{"compound": "alpha-quartz O₂Si", "space_group": "P3₂21, #154", "system": "Mg-for-Si substitution complexed with Na at an interstitial site, charge 0, spin 1/2, about C1 symmetry, nucleus: O with 1 Si at 1.64 Å, 1 Mg at 1.97 Å and 1 Na at 2.46 Å, with the most spin", "method": "r2SCAN on HSE06 geometries", "remark": "in a test radical the isotropic part was over 25% off the all-electron value", "¹⁷O isotropic hyperfine coupling constant [MHz]": -78.6, "¹⁷O anisotropic HFCC A_aniso (A∥ = A_iso + 2A_aniso) [MHz]": -78.6}
{"compound": "Mn in place of Ti paired with a vacancy of O at the head-to-tail 90° domain wall on (101) in tetragonal PbTiO3", "system": "0 charge state, sites at (0.5, 0.5, 0.5) and (0.5, 0.5, 1) in units of the non-polar reference cell, wall area per defect 89 Å²", "method": "r2SCAN on r2SCAN+rVV10 geometries", "remark": "not checked against measurements", "E_b to the domain wall (positive if attractive) [eV]": 0.072, "absolute energy difference between the two domains [eV]": 0.751}